First-principles data

When the (110) surface of V2Ru2Ga in Cmcm (11.9 Å film) is calculated with PBEsol, the density of electronic states g(E) within roughly 0.2 eV on either side of the Fermi level is 0.748 states/eV per atom.
When the (10-10) facet of SrLa2 in P-3m1 (6.6 Å thin film) is calculated with r2SCAN, the density of electronic states g(E) within roughly 0.2 eV on either side of the Fermi level is 1.504 states/eV per atom.